With r2SCAN, we obtain for CoAsS (P213) a C11 of 343 GPa, a C12 of 41.7 GPa and a C44 of 103 GPa. Calculations on KGe3TaO9 (P-6c2) with r2SCAN yield a C11 of 112 GPa, a C12 of 21.2 GPa, a C13 of 55.0 GPa, a C33 of 178 GPa and a C44 of 30.8 GPa. With r2SCAN+rVV10, we obtain for Ga2Ba3Se6 (C2/c) a C11 of 78.8 GPa, a C12 of 15.9 GPa, a C13 of 15.6 GPa, a C22 of 64.1 GPa, a C23 of 24.8 GPa and a C33 of 47.4 GPa. With r2SCAN, we obtain for Y2RhGe (P21/m) a C11 of 131 GPa, a C12 of 77.9 GPa, a C13 of 58.3 GPa, a C22 of 121 GPa, a C23 of 85.8 GPa and a C33 of 114 GPa. With r2SCAN, we obtain for ZnY4PSe2 (P2/m) a C44 of 57.1 GPa, a C55 of 55.1 GPa, a C66 of 31.8 GPa, a C15 of -20.7 GPa, a C25 of 23.7 GPa and a C35 of -1.1 GPa. Calculations on MoV4Ti (F-43m) with r2SCAN yield a C11 of 231 GPa, a C12 of 175 GPa and a C44 of 20.3 GPa. Calculations on GaCo2Fe8 (C2/m) with r2SCAN yield a C44 of 128 GPa, a C55 of 123 GPa, a C66 of 131 GPa, a C15 of 36.5 GPa, a C25 of 4.5 GPa and a C35 of -34.1 GPa. With r2SCAN, we obtain for RuVNbTa (P4mm) a C11 of 384 GPa, a C12 of 164 GPa, a C13 of 151 GPa, a C33 of 380 GPa, a C44 of 86.6 GPa and a C66 of 90.6 GPa. With r2SCAN+rVV10, we obtain for Sr3TeS2 (P-3m1) a C11 of 85.3 GPa, a C12 of 24.1 GPa, a C13 of 32.0 GPa, a C33 of 77.5 GPa, a C44 of 39.7 GPa and a C14 of 10.7 GPa. With r2SCAN+U, we obtain for Fe5Si3O12 (Cc) a C46 of -0.3 GPa. With r2SCAN, we obtain for TiO(SO4) (C2/c) a C46 of -29.4 GPa. Calculations on RbCrUO9N (P2_1/c) with r2SCAN yield a C44 of 7.5 GPa, a C55 of 13.9 GPa, a C66 of 8.8 GPa, a C15 of -2.2 GPa, a C25 of 1.9 GPa and a C35 of -12.5 GPa.